Relaxed structures from a DFT study of the gas-phase reaction Ru(EtCp)(dmpd) + Si(NH2)4 → Ru(dmpd)(NH2) + Si(NH2)3(cyclo[C(CH2CH3)CHCHCHCH]); second reactant: a molecular model of an amino group, surface modeled: silicon nitride, dmpd: 2,4-dimethylpentadienyl

They can include metastable forms and fragments. Learned potentials proposed many of the starting structures.

A free molecule (7 C, 13 H, 1 N and 1 Ru atoms, singlet), relaxed in ωB97X-D3(BJ):
22
pbc="F F F"
Ru 0.24 0.794 0.597
C 0.279 -1.05 1.515
H 0.012 -1.099 2.579
H 1.191 -1.608 1.288
C -0.853 -1.054 0.62
C -2.252 -1.243 1.168
H -2.324 -0.844 2.192
H -3.012 -0.744 0.547
H -2.5 -2.316 1.218
C -0.714 -0.674 -0.743
H -1.652 -0.548 -1.295
C 0.43 -0.052 -1.329
C 1.685 -0.007 -0.613
H 2.427 0.683 -1.034
H 2.138 -0.92 -0.213
C 0.259 0.677 -2.643
H -0.784 0.984 -2.813
H 0.569 0.029 -3.48
H 0.894 1.575 -2.669
N 1.169 2.174 1.505
H 2.131 2.233 1.813
H 0.665 3.009 1.791

The products' complex (14 C, 28 H, 4 N, 1 Ru and 1 Si atoms, singlet), relaxed in ωB97X-D3(BJ):
48
pbc="F F F"
Ru 1.543 -0.883 0.389
C 3.411 -1.287 -0.541
H 3.93 -0.492 -1.093
H 4.079 -1.862 0.102
C 2.345 -1.911 -1.267
C 2.063 -1.514 -2.7
H 2.57 -2.211 -3.388
H 2.453 -0.507 -2.907
H 0.986 -1.524 -2.925
C 1.39 -2.771 -0.636
H 0.554 -3.115 -1.253
C 1.255 -2.935 0.782
C 2.209 -2.415 1.714
H 3.279 -2.606 1.61
H 1.873 -2.425 2.759
C -0.055 -3.505 1.28
H 0.035 -4.596 1.408
H -0.883 -3.308 0.581
H -0.316 -3.08 2.261
C -4.177 1.902 0.501
H -4.489 0.986 -0.025
H -4.884 2.079 1.328
H -4.267 2.736 -0.213
C -2.741 1.781 1.016
H -2.49 2.68 1.601
H -2.679 0.945 1.734
C -1.7 1.581 -0.104
C -1.575 2.696 -1.081
H -1.425 3.742 -0.804
C -1.631 2.216 -2.354
H -1.51 2.797 -3.271
C -1.869 0.777 -2.294
H -1.962 0.115 -3.159
C -1.944 0.406 -0.985
H -2.143 -0.61 -0.631
N 0.134 2.916 1.468
H -0.601 3.593 1.359
H 0.883 3.235 2.058
Si 0.15 1.363 0.732
N -0.262 -0.233 1.478
H -1.163 -0.632 1.265
H -0.08 -0.352 2.467
N 0.98 0.876 -0.782
H 1.812 1.393 -1.033
H 0.385 0.78 -1.595
N 1.877 0.925 1.484
H 1.968 0.802 2.485
H 2.683 1.455 1.179

An intermediate (14 C, 28 H, 4 N, 1 Ru and 1 Si atoms, singlet), relaxed in ωB97X-D3(BJ):
48
pbc="F F F"
Ru 0.499 -1.079 -0.112
C 1.429 -2.753 0.851
H 2.322 -3.105 0.33
H 1.549 -2.75 1.943
C 0.13 -3.147 0.387
C -0.941 -3.621 1.34
H -0.822 -3.14 2.322
H -0.857 -4.709 1.495
H -1.951 -3.398 0.964
C -0.21 -2.968 -0.981
H -1.234 -3.222 -1.271
C 0.555 -2.231 -1.956
C 1.83 -1.664 -1.704
H 2.157 -0.934 -2.455
H 2.651 -2.218 -1.251
C -0.122 -1.912 -3.274
H 0.336 -2.524 -4.067
H 0.021 -0.856 -3.548
H -1.199 -2.129 -3.265
C -1.287 3.721 -1.455
H -2.333 3.649 -1.118
H -1.183 3.069 -2.337
H -1.106 4.759 -1.78
C -0.317 3.311 -0.345
H -0.434 3.985 0.521
H 0.72 3.454 -0.689
C -0.488 1.86 0.131
C -1.88 1.536 0.588
H -2.393 2.106 1.368
C -2.346 0.424 -0.02
H -3.308 -0.061 0.167
C -1.342 -0.066 -0.98
H -1.636 -0.675 -1.831
C -0.246 0.819 -0.953
H 0.386 1.049 -1.816
N 1.948 2.688 1.66
H 1.693 3.575 2.071
H 2.514 2.874 0.845
Si 0.713 1.396 1.587
N 1.899 0.298 0.643
H 2.573 -0.175 1.235
H 2.437 0.802 -0.051
N -0.13 -0.356 1.744
H 0.265 -0.895 2.508
H -1.132 -0.309 1.886
N 0.189 1.767 3.207
H 0.597 2.504 3.756
H -0.514 1.252 3.707
